## Mg2NbNi3Sb3 (Imm2)
DFT-r2SCAN results
average volume per atom: 18.0 Å³/atom